{"compound": "CoAl/ZrO2/CoAl capacitor (polar Pca2_1 (001) film, (110) electrodes, short-circuited)", "system": "8 cation planes thick, CsCl-type CoAl strained to fit the film, abrupt single-domain model, polarization counted from cubic fluorite, at the interface that the polarization points away from", "method": "r²SCAN+rVV10", "remark": "not checked against measurements; the electrode is strained by up to 6.5%", "areal density of O(film)–Al(electrode) contacts [per nm²]": 11.3, "shortest contact distance between film O and electrode Al atoms [Å]": 1.87, "avg. contact length, film O to electrode Al [Å]": 1.95, "areal density of O(film)–Co(electrode) contacts [per nm²]": 7.5, "shortest contact distance between film O and electrode Co atoms [Å]": 1.92, "avg. contact length, film O to electrode Co [Å]": 1.98}
{"compound": "water-induced Si–O bond scission in aqueous Si(OSiH3)2(OCH3)-OSiH3 (a molecular model of SiO2)", "system": "neat H₂O, associative path, 3 added explicit H₂O", "method": "ωB97M-V/C-PCM//B3LYP-D4", "remark": "this method missed its lab check", "G_rel of the reactant complex (RC) at 25 °C, with the infinitely separated reactants set to zero [kJ/mol]": 23.9, "ΔG‡(TS1) vs. separated reactants (Si–O formation, 25 °C) [kJ/mol]": 64.0, "ΔG of the first intermediate (adduct) vs. separated reactants at 25 °C [kJ/mol]": 60.5, "ΔG of the second intermediate vs. separated reactants (adduct, 25 °C) [kJ/mol]": 91.8, "ΔG(separated reactants → adduct IM3) at 25 °C [kJ/mol]": 75.6, "free energy ΔG of the fourth reaction intermediate referenced to infinitely separated reactants (adduct, 25 °C) [kJ/mol]": 73.3}
{"compound": "bare Co(0001)", "system": "ordered monolayer of the thiol C11H24OS (R-SH → RS* + ½ H2, R = 11-hydroxyundecyl), 3.81 molecules per nm², 1 per cell", "method": "rev-vdW-DF2", "remark": "this kind of calculation missed its lab check; such changes were mostly too negative", "work function shift relative to the uncoated surface [eV]": -2.70}
{"compound": "cubic O3Sc2", "space_group": "No. 206", "system": "atom: Sc with 6 O at 2.12 Å", "method": "r²SCAN ΔSCF", "remark": "such values missed their lab check", "Sc 2p BE shift referenced to the mean over Sc sites in the pristine host [eV]": 0.07}
{"compound": "aqueous-phase silicon–oxygen bond scission by H3PO4 in silicon oxynitride modeled as the Si(NH2)(OH)2-OSiH3 cluster", "system": "3 additional explicit water molecules, 1 M etchant, associative mechanism", "method": "r²SCAN-D4/SMD//B3LYP-D4", "remark": "this method missed its lab check; in ωB97M-V/SMD it lies below a neighboring minimum, so is no barrier from that side", "ΔG‡(TS2, H transfer) measured from the separated reactants at 25 °C [kJ/mol]": 10.5}
{"compound": "an isolated pair of neutral As and Ag atoms", "system": "lowest electronic state found, relative to the separate atoms", "method": "scalar-relativistic PBE0", "remark": "not checked against measurements", "interatomic potential energy U(r) at r = 1.4 Å [eV]": 26.24, "interatomic potential energy U(r) at r = 1.5 Å [eV]": 16.18, "interatomic potential energy U(r) at r = 1.6 Å [eV]": 9.681, "interatomic potential energy U(r) at r = 1.8 Å [eV]": 2.713, "interatomic potential energy U(r) at r = 2 Å [eV]": -0.191, "interatomic potential energy U(r) at r = 2.2 Å [eV]": -1.297}
{"compound": "La2Si2O7 with an amorphous structure", "system": "reaction La-O + HF → La-F + H-O of one molecule with one La-O bond, at one representative 2.46 Å La–O bond, attacked La coordinated by 6 O, leaving O by 1 Si and 2 La at 120° and 132° to that bond", "method": "PBE0-D3(BJ) on r²SCAN+rVV10 geometries", "remark": "a learned potential made the glass", "calculated band gap at Γ of the host cell before the molecule is added [eV]": 6.68}
{"compound": "Si30C10O55H30 supercell representing OSG (SiCOH) with 1 terminal methyl per 3 Si", "system": "reaction Si-O + NH3 → Si-NH2 + H-O of one molecule with one Si-O bond, one bond selected for low ETS, r = 1.62 Å, CN(attacked Si) = 4 O, CN(leaving O) = 2 Si, θ(Si–O–Si) = 122°", "method": "PBE0-D3(BJ) on r²SCAN+rVV10 geometries", "remark": "the glass is a bond-switching model; the starting state may be no true minimum", "calculated Γ-point band gap of the supercell in the pre-reaction complex [eV]": 6.79}
{"compound": "amorphous In2O3", "system": "In atom (neighbours O at 2.04, 2.14, 2.15 and 2.16 Å; nearest metal In at 3.21 Å; 2.18 Å from the defect) at an O vacancy (charge +1; the missing O was bonded to 4 In; nearest metals In at 2.0 Å, In at 2.2 Å, In at 2.3 Å, In at 2.7 Å and In at 3.4 Å)", "method": "HSE06 on r²SCAN geometries", "remark": "not checked against measurements; a learned potential made the glass; it may ionize in a larger cell; this method's Ga and In couplings were 30 to 70% too small in two measured radicals; the isotropic part lacks core polarization; this form is never the stable one in HSE06", "Fermi contact term for ¹¹⁵In [MHz]": 914, "A_min(¹¹⁵In) (hyperfine principal value of smallest magnitude) [MHz]": 878, "¹¹⁵In A-tensor principal value (middle by absolute value) [MHz]": 882, "¹¹⁵In A-tensor principal value (largest by absolute value) [MHz]": 983}
{"compound": "missing aluminum atom on the D022 Al3Hf(001) surface terminated by aluminum", "system": "lowest-energy surface reconstruction found within the (1×1) cell", "method": "r²SCAN + transition-state theory with r²SCAN vibrations", "remark": "this method missed its lab check on pure metals' adatoms", "base-10 logarithm of the defect diffusion coefficient (cm²/s) at 300 °C": -6.2, "base-10 logarithm of the surface mass-transport coefficient δD in cm³ s⁻¹ at 100 °C, stoichiometric material": -18.8, "base-10 logarithm of the surface mass-transport coefficient δD in cm³ s⁻¹ at 300 °C, stoichiometric material": -15.8, "base-10 logarithm of the surface mass-transport coefficient δD in cm³ s⁻¹ at 400 °C, stoichiometric material": -15.0}
{"compound": "RuAl(110) + 12.0 H/nm² (adsorbed on the bare surface)", "system": "removal of one surface atom as AlH3(g), 1.00 nm² surface cell", "method": "rev-vdW-DF2//r²SCAN+rVV10", "remark": "not checked against measurements; an upper bound; r2SCAN+rVV10's magnetism here may be an artefact", "ΔE_rem (minimum over sites found, any ligands supplied by the surface) [eV]": 6.14}
{"compound": "clean Mo(110) surface", "system": "reaction Ru(tmm)(CO)3 → Ru(tmm)(CO)3* (between the inhibitors; Ru(tmm)(CO)3 = tricarbonyl(trimethylenemethane)ruthenium) at a full inhibitor layer of (dimethylamino)trimethylsilane (bound by SiMe3(NMe2) → SiC5H14N* + ½ H2; 2.0 per nm²), 1.54 nm² supercell", "method": "r²SCAN+rVV10", "remark": "not checked against measurements; the inhibitors move aside, over an unknown barrier", "energy of the adsorbed products relative to the separated reactants [eV]": -4.81}
{"compound": "single W adatom on 1 ML pseudomorphic Zn/Cu(100)", "method": "r²SCAN+rVV10", "remark": "this method missed its lab check on metal adatoms; functionals disagree on its spin; the added element's arrangement is assumed; one such structure, met by chance", "E_ads (free-atom reference) after it has entered or rearranged the surface [eV]": -5.646}
{"compound": "B-O5Ta2", "system": "iridium-on-tantalum substitution", "method": "HSE06", "remark": "spin-orbit coupling matters here, and is left out; less sure for a partly filled d or f shell; a charge may not be stable; the carriers may be the host's own; the host's gap is unsure", "(3+/4+) level relative to the valence band maximum [eV]": 0.20, "(3+/4+) level's depth below the conduction band minimum [eV]": 4.56}
{"compound": "gas-phase dissociative ionization e⁻ + AlMe3(NHMe2) → AlMe2(NHMe2) + CH3⁺ + 2 e⁻", "method": "r²SCAN-D4//ωB97X-D3(BJ)", "remark": "not checked against measurements", "0 K thermochemical threshold energy [eV]": 13.53}
{"compound": "free pair of neutral scandium and palladium atoms", "system": "unrestricted formalism, lowest electronic state obtained", "method": "scalar-relativistic r²SCAN", "N↑ − N↓ at 0.25 Å separation": 1, "N↑ − N↓ at 0.3 Å separation": 1, "N↑ − N↓ at 0.35 Å separation": 1, "N↑ − N↓ at 0.4 Å separation": 1, "N↑ − N↓ at 0.45 Å separation": 1, "N↑ − N↓ at 0.5 Å separation": 3}